DFT results

| Compound | Space group | System | Functional | Remark | Result |
|---|---|---|---|---|---|
| layer of atomic H on the Cu(100) surface | - | 10.2 × 10¹⁴ H atoms/cm² | rev-vdW-DF2 | this method missed its lab check on pure metals; metastable, as a structure with another adatom moved lies lower | average adsorption energy per H atom with respect to ½ H₂(g), negative for exothermic adsorption -0.07 eV |
| pristine (111) facet of Pt | - | ordered monolayer of the phosphonic acid C12H11O3P (R-PO(OH)2 → RPO3H* + ½ H2, R = biphenyl-4-yl), packing density 3.75 molecules/nm², 1 per supercell | rev-vdW-DF2 | this kind of calculation missed its lab check | molecular layer thickness, taken as the vertical distance from the uncoated surface's top atom to the layer's top atom, H not counted 10.5 Å |
| the reaction NiCp(NO)* → Ni(NO)* + (Cp)* on Ni/Si-terminated NiSi(111) precovered with 2.6 H per nm² | - | 1.16 nm² cell | rev-vdW-DF2 | this method missed its lab check on clean surfaces' barriers; DFT didn't follow the whole path | activation barrier relative to the adsorbed reactant 0.99 eV; energy of the activated complex relative to the reactant in the gas phase -1.29 eV; ΔΔE_TS (covered − clean, each vs. gas phase) 0.33 eV |
| supported Nb_3 cluster on hydroxylated α-Al₂O₃(0001) at a bridging-OH density of 15.3 nm⁻² | - | unreacted adsorbed state | r2SCAN+rVV10 | this method missed its lab check; may include a change of the surface itself; rests on an intact structure that is metastable against reacting with the surface | flat-lying to heaped or upright conversion energy -0.01 eV |
| H/Si(100)-(2×1) with H-Si-Si-H dimers | - | etch step (*Si)2(*SiH)Si• + XeF2(g) → (*Si)2(*SiH)SiF + XeF(g) (the dangling bond taking F from XeF2), 1.18 nm² surface cell | rev-vdW-DF2//r2SCAN+rVV10 | r2SCAN+rVV10 missed its lab check on barriers; no saddle was found; other bonds change too; semilocal DFT tends to lower or remove radicals' barriers | overall activation energy (maximum energy rise from any state to any later state, desorption included) 2.87 eV |
| Ta | Im-3m | randomly placed Ag atoms on Ta sites, 3.0 per 100 lattice sites | GGA-PBEsol | - | minimum interatomic distance r_min for Ag-Ag pairs 2.83 Å; minimum Ag–Ta nearest-neighbor distance 2.84 Å; minimum interatomic distance r_min for Ta-Ta pairs 2.77 Å |
| tetragonal SrTiO₃ | I4/mcm | chromium on the titanium site (Cr_Ti), charge -1, spin 3/2, about C1 symmetry, nucleus: O with 2 Ti at 1.89 to 2.03 Å and 3 Sr at 2.71 to 2.78 Å, 4.31 Å from the atom with the most spin, mean of 2 alike | HSE | some of the distortion may be the host's own; its structure isn't quite that of the measured centre | ¹⁷O isotropic hyperfine coupling constant -0.08 MHz; anisotropic ¹⁷O hyperfine coupling constant b (A∥ = a + 2b) -0.23 MHz; nuclear quadrupole coupling constant of ¹⁷O -1.13 MHz; EFG asymmetry parameter η 0.20; Voronoi atomic spin population ρ 0.002 electrons; integrated p spin density inside the atomic PAW sphere 0.001 electrons |
| adatom of hydrogen on the (111)-oriented molybdenum surface | - | H coverage 1.9 atoms/nm², lowest-energy site | rev-vdW-DF2 | - | height of H relative to the top atomic plane of the clean surface 1.01 Å; shortest H–Mo distance 1.88 Å; AIM atomic charge q_H -0.43 e |
| a single Au adatom at an A step (with a square microfacet) of Mg(0001) | - | - | transition-state theory on r2SCAN+rVV10 | this method missed its lab check on barriers; the adatom is metastable, as it's lower once it enters or rearranges the surface; only a scale, as the barrier is under 3 kT | terrace site-to-site jump frequency per path at 25 °C 1.7e+11 s⁻¹; terrace site-to-site jump frequency per path at 100 °C 2.3e+11 s⁻¹; terrace site-to-site jump frequency per path at 250 °C 3.4e+11 s⁻¹; terrace site-to-site jump frequency per path at 400 °C 4.1e+11 s⁻¹ |
| α-cristobalite SiO2(101) with 4.9 single silanols per nm² | - | band of the antisymmetric Mo-Cl stretch of Cl bonded to Mo (the lower in wavenumber of 2 such; one mode per cell) at the reacting site before the step O-MoCl4* + AlEt3 → O-MoEtCl3* + AlEt2Cl (earlier: MoCl5 binds at O-H and loses Cl as HCl), 1.6 nm² cell | r2SCAN+rVV10 | such values missed their lab check in r2SCAN+rVV10; less sure, as it couples to atoms that were held | harmonic normal-mode frequency 376 cm⁻¹ |
| amorphous In-Ga-Zn oxide (In:Ga:Zn = 1:1:4) | - | O atom (bonded to 2 In and 2 Zn; 3.08 Å from the defect) at an O vacancy holding one H (charge +1; as H on metal; the missing O was bonded to 1 Ga and 2 Zn; nearest metals Ga at 1.8 Å, Zn at 2.1 Å, Zn at 2.8 Å, Zn at 3.2 Å and Zn at 3.3 Å) | r²SCAN | such values missed their lab check; a learned potential made the glass; the sign means little, as η is near 1 | ¹⁷O quadrupolar coupling constant C_Q -2.53 MHz; EFG asymmetry parameter η 0.96 |
| cleavage of the Si–O bond by H₃PO₄ in water for the Si(OH)₂F-OSi(OH)₃ cluster model of SiO₂ | - | 4 additional explicit H₂O, etchant at 1 mol L⁻¹, associative reaction path | LC-ωPBE-D3(BJ)/SMD//B3LYP-D4 | this method missed its lab check | ΔG of the reactant complex vs. separated reactants (25 °C) 13.1 kJ/mol; activation free energy ΔG‡ from the isolated reactants to TS1 at 25 °C (H transfer with formation of the Si-O bond) 31.9 kJ/mol; Gibbs energy change from the separated reactants to the first intermediate (adduct) at 25 °C 21.1 kJ/mol; TS2 free energy referenced to the free reactants (H-transfer step, T = 25 °C) 55.4 kJ/mol; ΔG of the second intermediate vs. separated reactants (adduct, 25 °C) 57.3 kJ/mol; ΔG(TS3, Si–O cleavage) vs. separated reactants at 25 °C 58.9 kJ/mol |